According to r²SCAN, CaHfNi2 [No. 123] has a modulus of the hafnium nuclear quadrupole coupling e²Qq/h of 1485 MHz, a highest Hf NQR frequency of 318 MHz, a V_zz(Ni) of -4.05 ×10²¹ V/m², a nickel electric field gradient (EFG) asymmetry parameter of 0.00, a modulus of the nickel nuclear quadrupole coupling e²Qq/h of 15.9 MHz and a highest Ni NQR frequency of 7.93 MHz.